DFT results

Task: estimate the r2SCAN meta-GGA result for the Zr-Ir compound Zr5Ir3 [P63/mcm, No. 193].
Answer: volumetric mass density 11.11 g cm⁻³, energy above the convex hull of competing phases 11 meV per atom and DOS(EF) 0.86 per eV per atom

Q: What does r²SCAN+D3 give for (CH4N2)(C2N2S4) [P1, No. 1]?
A: The volumetric mass density is 1.62 g cm⁻³.

Q: What does r²SCAN+rVV10 give for BaHg2ZnTe4 (barium mercury zinc telluride) [I-42m, No. 121]?
A: The volumetric mass density is 7.14 g cm⁻³, the energy above the convex hull of competing phases is 79 meV per atom, the cohesive energy per atom is 2.59 eV/atom and the DOS(EF) is 0.09 per eV per atom.

Q: What does DFT (PBE) give for Cr4AlB4 (chromium aluminum boride) [Immm, No. 71]?
A: The volumetric mass density is 5.72 g cm⁻³, the energy above the convex hull of competing phases is -9 meV per atom, the cohesive energy per atom is 5.50 eV/atom and the DOS(EF) is 0.39 per eV per atom.

Task: estimate the r2SCAN meta-GGA result for Li2Fe2TeSe3 [C2].
Answer: volumetric mass density 4.15 g cm⁻³, energy above the convex hull of competing phases 36 meV per atom and cohesive energy per atom 3.50 eV/atom

Q: What does r2SCAN meta-GGA give for ordered Zr0.5Ti0.5F3 [Fm-3m, No. 225]?
A: The volumetric mass density is 3.04 g cm⁻³ and the cohesive energy per atom is 5.66 eV/atom.

Task: estimate the DFT (PBE) result for CaMnAs (calcium manganese arsenide) [P4/nmm, No. 129].
Answer: volumetric mass density 4.74 g cm⁻³, energy above the convex hull of competing phases 131 meV per atom, cohesive energy per atom 3.53 eV/atom and DOS(EF) 0.43 per eV per atom

Q: What does r²SCAN+rVV10 give for HgPdS2 (mercury palladium sulfide) [I41/a, No. 88]?
A: The volumetric mass density is 7.72 g cm⁻³, the energy above the convex hull of competing phases is 30 meV per atom and the cohesive energy per atom is 3.16 eV/atom.

Task: estimate the r2SCAN meta-GGA result for Pr2CoCrO6 (praseodymium cobalt chromium oxide) [P21/c, No. 14].
Answer: volumetric mass density 7.19 g cm⁻³ and energy above the convex hull of competing phases -7 meV per atom

Task: estimate the r²SCAN+rVV10 result for Cs2HgMnCl6 [Fm-3m].
Answer: volumetric mass density 4.42 g cm⁻³, energy above the convex hull of competing phases 3 meV per atom and cohesive energy per atom 3.13 eV/atom

Task: estimate the DFT (PBE) result for Cs5AuTe2 (cesium gold telluride) [P4/nmm, No. 129].
Answer: volumetric mass density 4.12 g cm⁻³, energy above the convex hull of competing phases 6 meV per atom and cohesive energy per atom 2.29 eV/atom

As measured, Fe2O5P (α, Pnma) has a density of 4.039 g/cm³ (single crystal).
Q: What does r²SCAN+U give for Fe2O5P [C2/c, No. 15]?
A: The volumetric mass density is 4.11 g cm⁻³ and the energy above the convex hull of competing phases is -13 meV per atom.

Task: estimate the DFT (PBE) result for RbYS2 (rubidium yttrium sulfide) [R-3m, No. 166].
Answer: volumetric mass density 3.58 g cm⁻³, energy above the convex hull of competing phases -175 meV per atom and cohesive energy per atom 4.65 eV/atom

In the lab, FeCl3 (R-3) shows a density of 2.898 g/cm³ (298 K).
Task: estimate the r²SCAN+U+rVV10 result for iron(III) chloride [Im-3, No. 204].
Answer: volumetric mass density 2.95 g cm⁻³

Q: What does r2SCAN meta-GGA give for MnNiO5P [C2/c, No. 15]?
A: The volumetric mass density is 4.36 g cm⁻³, the energy above the convex hull of competing phases is -9 meV per atom and the cohesive energy per atom is 5.23 eV/atom.

Task: estimate the r2SCAN meta-GGA result for the Sc-Pt compound ScPt2 [I4/mmm, No. 139].
Answer: volumetric mass density 14.22 g cm⁻³, cohesive energy per atom 6.09 eV/atom and DOS(EF) 0.61 per eV per atom